DFT results

copper niobium oxide (CuNbO3) in C2/m, no. 12 was studied in HSE06 hybrid DFT, where its computed band gap equals 2.2 eV. In experiments on it, the band gap is 2.0 eV (approximate value).

Within r2SCAN meta-GGA, Na4WSe4S in P2_1/c, no. 14 is found to have a formation energy of -1.0 eV per atom.

Within r2SCAN+rVV10, chromium ruthenium antimonide (Cr2RuSb6) in I4/mmm, no. 139 is found to have a formation energy of 0.1 eV per atom.

Fe4SnSe3S2 in P1, no. 1 was studied in r2SCAN+rVV10, where its volume equals 22 Å³ per atom.

SrMn(CO3)2 in P6_3/mmc, no. 194 was studied in r2SCAN+U, where its largest atomic moment equals 4.18 μB, its magnetisation equals 0.00 T and its lead of parallel spins over the best other order equals -10 meV per magnetic atom.

LiSrCuSnSe4 in I-4 was studied in r2SCAN meta-GGA, where its electronic permittivity by r2SCAN equals 7.08.

Y2CoSe2F4 in P3m1 was studied in r2SCAN+rVV10, where its magnetic moment equals 0.0 μB per atom.

Bi2InO2SeSCl in I4mm, no. 107 was studied in r2SCAN+rVV10, where its magnetic moment equals 0.0 μB per atom.